Simulation summary

DFT-r2SCAN predicts that a Si_Hf-Sn_Hf pair in baddeleyite-type HfO2 (charge 0, C1 symmetry, local vibrational mode: the 2nd highest of 3) (remark: its lab check passed, but had no case like this; may lie within the host's longitudinal optical band) has a harmonic wavenumber of 859 cm-1 and a harmonic wavenumber (³⁰Si in place of ²⁸Si at the defect's Si) of 853 cm-1.